Calculated properties

[RPBE//PBE0-D3(BJ)] gas-phase reaction Ru(acac)3 → Ru(acac)2(CH3) + CH3C(O)CHCO, acac: acetylacetonate (remark: not checked against measurements): reaction enthalpy at 298 K = 158.8 kJ/mol
[DFT-r2SCAN] amorphous In-Zn oxide (In:Zn = 1:5), O atom (bonded to 4 Zn; 3.64 Å from the defect) at interstitial H (charge -1; as a hydroxyl; nearest metals Zn at 2.4 Å, Zn at 2.5 Å, Zn at 2.5 Å, Zn at 2.5 Å and Zn at 2.6 Å) (remark: such values missed their lab check; a learned potential made the glass; it may ionize in a larger cell; metals trap two of the electrons, and in HSE06 such forms are almost never as stable as charge +1): ¹⁷O quadrupolar coupling constant C_Q = 1.51 MHz, quadrupole asymmetry parameter η = 0.17